formula; space group; system; theory; remark; result; expt.
ScSH; P-6m2; (11-20) surface, 6.9 Å film; HSE06; -; surface energy per unit area 1.13 J/m^2; -
HfTaSi; -; (100)-oriented slab, about 11 Å thick (on the ordered crystal's own axes); r²SCAN; -; work function Φ 4.23 eV; -
CsRbMgMnF6; Pmmm; -; r²SCAN; -; "D_calc 4.623 g cm⁻³; average nearest-neighbor distance 2.231 Å; lattice parameter a 4.197 Å; cell length b 5.914 Å; lattice parameter c 5.956 Å; Rb–neighbour distance averaged over the 12 closest atoms 2.944 Å"; -
In4NP2As; P1; Ru-on-In substitution (site 3 of 4), 1 in 16; PBEsol+DMFT; -; "maximum dynamically screened moment of a d shell in the paramagnetic state 0.096 Bohr magnetons; largest instantaneous d-electron local moment 1.459 Bohr magnetons"; -
SrMg3SnN4; Cm; -; M08-HX; -; "theoretical widest gap in the density of states around E_F 4.763 eV; theoretical highest occupied to lowest unoccupied eigenvalue gap 4.763 eV"; -
GeS; P63mc; -; HSE06; doubtful: it includes the strain energy of another functional's geometry; heat of formation -0.15 eV/atom; GeS (Pnma): formation enthalpy -69 kJ/mol (298 K)
rock-salt CdSe; -; Cr-on-Cd substitution, 1 in 27; r2SCAN+rVV10; -; substitutional energy -0.20 eV; -
CuInSiSe4; I-4; Al-on-Si substitution, 1 in 5; r²SCAN; -; substitutional energy -0.56 eV; -